Calculated properties

Crystal, Symmetry, System, Method, Remark, Result
Mo adatom at a close-packed step on Mo(110) with Al at alternate step-edge sites, -, -, r2SCAN+rVV10, "this method missed its lab check on metal adatoms; the adatom is metastable, as it's lower once it enters or rearranges the surface; the slab's magnetism may be an artefact; the added element's arrangement is assumed", "adsorption energy at the step's foot, from the free atom (negative if bound) -5.408 eV"
"hydroxylated α-Al2O3(0001), with 15.3 bridging OH per nm²", -, "Ti atom (bonded to 4 Cl, and to 3 O of the surface) of intact adsorbed TiCl4, coverage 0.73 per nm²", r2SCAN ΔSCF on r2SCAN+rVV10 geometries, "its lab check passed, but had no case like this; its calibration, in a metal, may not carry over; less sure, as electrons probably drifted into a level that the hole pulls down; less sure for a transition metal in a compound", "core-level Ti 2p3/2 binding energy (from the vacuum level of the adsorbate-free surface, calibrated to one measured line) 462.08 eV"
zinc-blende AlAs, F-43m, "P on As's site, with the pure elements as reservoirs", rev-vdW-DF2 with HSE06 band edges, not checked against measurements, formation energy with Fermi level in mid gap -0.26 eV; most stable charge with Fermi level in mid gap 0.00 e
N(CH3)2 ligand dissociation on Al/Sc-terminated Al3Sc(111) (Al(N(CH3)2)I* → AlI* + N(CH3)2*), -, -, RPBE//rev-vdW-DF2, -, activation barrier from the adsorbed reactant 0.56 eV
layer of CN adsorbed on the nitrogen-terminated (10-11) face of epsilon-TaN, -, 1.12 nm² surface supercell, optB88-vdW//rev-vdW-DF2, not checked against measurements, "mean formation energy per adsorbate (0.9 per nm², against CH4(g), NH3(g) and H2(g)) 0.74 eV; mean formation energy per adsorbate (1.8 per nm², against CH4(g), NH3(g) and H2(g)) 0.79 eV; mean formation energy per adsorbate (3.6 per nm², against CH4(g), NH3(g) and H2(g)) 0.94 eV; mean formation energy per adsorbate (4.5 per nm², against CH4(g), NH3(g) and H2(g)) 1.23 eV; mean formation energy per adsorbate (5.4 per nm², against CH4(g), NH3(g) and H2(g)) 1.42 eV; mean formation energy per adsorbate (7.1 per nm², against CH4(g), NH3(g) and H2(g)) 1.83 eV"
CO2 on AlN(0001) with the top Al atoms 75% NH2- and 25% NH3-covered, -, "molecular adsorption, coverage 1.00 nm⁻²", r2SCAN+rVV10, "the slab has an unscreened polarization field; at best metastable, as a reacted form is lower in r2SCAN+rVV10", deformation energy of the surface 0.01 eV; deformation energy of the adsorbate 0.00 eV; interaction energy of the deformed adsorbate and surface -0.26 eV; nonlocal dispersion term of the adsorption energy -0.12 eV; zero-point energy change on adsorption 0.01 eV; highest harmonic wavenumber of the adsorbate 2403 cm-1
"polar orthorhombic HfO2 (space group Pca2_1) with compensating V_O on 3.12% of O sites and Sr on 6.25% of cation sites, the dopants filling adjacent cation planes normal to the b axis in turn", -, "relaxed lattice, Hf30Sr2O62 simulation cell", r2SCAN+rVV10, -, mean Born effective charge of Sr 2.62 e; mean Born effective charge of Hf 5.13 e; mean Born effective charge of O -2.57 e
"silicon (100)-(2×1) surface, dimer dangling bonds each saturated by one H", -, "reaction Si-H* + MoCl5 → Si-Cl* + MoHCl4 (ligand's swap with surface hydrogen), surface cell area 1.18 nm²", r2SCAN+rVV10, not checked against measurements, "activation barrier (from the adsorbed state) 0.69 eV; transition-state energy (relative to the separated reactants) -0.05 eV; reverse barrier (from the adsorbed products) 0.56 eV; overall barrier (largest rise from any state to a later one, desorption included) 0.69 eV"